Crystal	Space group	System	Functional	Result
MgCaO$_{2}$	No. 166	-2.4% biaxial strain in the (0001) plane	LDA	average volume per atom 11 Å³ per atom
Cu3Ag	I4/mmm	-	HSEsol	density of states within about 0.2 eV of the Fermi energy 0.226 states/eV per atom; average band velocity magnitude at E$_{F}$ 13.87 10⁵ m/s
MoNi5	Cmmm	at 2 GPa	r2SCAN	lowest Γ-point phonon frequency excluding acoustic modes (imaginary reported as negative) 170.7 cm⁻¹
Cd$_{3}$Zn$_{2}$Se$_{2}$Te$_{3}$	No. 44	-	Stillinger-Weber (force field)	lowest Γ-point phonon frequency excluding acoustic modes (imaginary reported as negative) 42.40 cm⁻¹